Simulation summary

gas-phase dissociative ionization e⁻ + Mg(NH2)(NHtBu) → Mg(NH2) + NHtBu⁺ (rearranged) + 2 e⁻
functional: ωB97M-V//ωB97X-D3(BJ)
remark: not checked against measurements
thermodynamic threshold (T = 0 K): 8.32 eV

the gas-phase dissociative ionization e⁻ + S(NEtMe)2 → S(NEtMe)⁺ + NEtMe + 2 e⁻
functional: ωB97M-V//ωB97X-D3(BJ)
remark: not checked against measurements
thermodynamic threshold (T = 0 K): 9.58 eV

gas-phase ion-pair formation e⁻ + Mg(NMe2)(OH) → Mg(OH)⁻ + NMe2⁺ (rearranged) + e⁻
functional: r2SCAN-D4//ωB97X-D3(BJ)
remark: not checked against measurements
thermodynamic threshold (T = 0 K): 7.53 eV

gas-phase formation of a rearranged NiPr2⁺ ion via e⁻ + PCl2(NiPr2) → PCl2 + NiPr2⁺ + 2e⁻
functional: ωB97M-V//ωB97X-D3(BJ)
remark: not checked against measurements
thermodynamic threshold (T = 0 K): 7.73 eV